Simulation summary

Formula, System, Functional, Remark, Result
amorphous SiO2 with 4.1×10¹⁴ OH/cm², "HfCl4 adsorbed, supercell area of 1.45 nm²", ωB97M-V//r2SCAN+rVV10, not checked against measurements; one patch of a glass that a learned potential made; the slab has a lower form, E_ads of the molecule (negative = bound) -1.44 eV
one chlorine atom incorporated on the nickel sublattice of NiAl at 1.4 Å below the aluminum-terminated (100) face, -, rev-vdW-DF2, "this method missed its lab check on pure metals; the clean slab may be magnetic; metastable, as the impurity lies over 1 eV lower away from the site", substitution energy with Cl referenced to HCl(g) − ½ H2(g) and Ni to ferromagnetic bulk Ni 3.51 eV
(0001)-oriented β-Si3N4 with surface concentrations of 6.0 × 10¹⁴ NH2/cm² and 6.0 × 10¹⁴ NH/cm², "C atom (in C5H13O2Si; bonded to 2 H and 2 C) of the adsorbed product of the step N-H* + Si(nPr)(OMe)3 → N-Si(nPr)(OMe)2* + MeOH, coverage = 0.67/nm2", HSE06 ΔSCF on r2SCAN+rVV10 geometries, not checked against measurements; the product may have lower forms, core-level C 1s binding-energy shift (relative to C bonded to 2 H and 2 C in gaseous Si(nPr)(OMe)3) -1.33 eV
gas-phase dissociative attachment (e + GeH(OH)2 → OH⁻ + GeH(OH)), -, r2SCAN-D4//ωB97X-D3(BJ), not checked against measurements, thermodynamic energy threshold E_thr at 0 K 1.25 eV
reaction Zn(C2H5)(dmap)* → Zn(dmap)* + C2H5* on Ni(111), dmap: 1-dimethylamino-2-propoxide, harmonic transition-state theory on r2SCAN+rVV10//rev-vdW-DF2, the same calculation in rev-vdW-DF2 missed its lab check on barriers, "log10 of the forward rate constant in s⁻¹ at 200 °C 10.4; log10 of the forward rate constant in s⁻¹ at 300 °C 10.7; log10 of the forward rate constant in s⁻¹ at 400 °C 10.9; log₁₀(k_−1/s⁻¹), reverse step, per site with θ = 1 for each reacting adsorbate, T = 300 °C 7.6; log10 of the reactive sticking probability at 300 °C 0.0"
"(111)-oriented CoSi2 with a bare surface ending in the atomic planes Si, Co, Si", "surface Co atom (bonded to 7 Si, and to Ti of the adsorbate; 0.5 Å below the adsorbate-free surface's top heavy atom) beside intact adsorbed TiF4, coverage = 0.91/nm2", RPBE ΔSCF on r2SCAN+rVV10 geometries, "its lab check passed, but had no case like this; its calibration, in a metal, may not carry over", binding energy Eb of the cobalt 2p3/2 level with respect to the Fermi energy after calibration to one experimental line 778.80 eV
amorphous HfO2 with 6.7×10¹⁴ OH/cm², "H2O adsorbed on a full inhibitor layer of (diethylamino)trimethylsilane (bound by SiMe3(NEt2) + H* → SiC3H9* + C4H11N; 2.5 per nm²), supercell area of 1.19 nm²", HSE06-D3(BJ)//r2SCAN+rVV10, r2SCAN+rVV10 missed its lab check on layers' densities and losses; one patch of a glass that a learned potential made, E_ads of the molecule (negative = bound) -0.78 eV
gas-phase ion-pair formation e⁻ + MoCl4(OEt) → MoCl4⁻ + OEt⁺ (rearranged) + e⁻, -, r2SCAN-D4//ωB97X-D3(BJ), not checked against measurements, thermodynamic energy threshold E_thr at 0 K 6.25 eV